DFT results

Formula; Space group; System; Method; Computed energy gap [eV]
monoclinic Ta8Nb3; C2/m; (100) slab, t_film = 7.7 Å; HSE06 hybrid DFT; 0.00
trigonal BaGaSnH; P3m1; (11-20) slab, t_film = 11.3 Å; GGA-PBEsol; 0.31
tetragonal CoTi2Si2; P4/mbm; -; HSEsol; 0.00
LaIr2In2; I4/mmm; (100) surface, 4.3 Å film; HSEsol+SOC; 0.00
HfV2P; Cmcm; (100) surface, 5.0 Å film; HSE06 hybrid DFT; 0.00
orthorhombic HfNAt; Pmmn; -; SCAN+rVV10; 1.34
hexagonal ScTi2Zn6; P6/mmm; (10-10) slab, t_film = 19.1 Å; OFR2; 0.00
monoclinic Ta2VO6; C2/m; (010) slab, t_film = 7.4 Å; HSE06 hybrid DFT; 2.07